* BaGe₂NbN₅ [P2₁2₁2₁, orthorhombic]: r2SCAN volumetric mass density 5.39 g/cm³, E_hull (compound itself excluded from the hull) 43 meV/atom, atomization energy per atom 5.13 eV per atom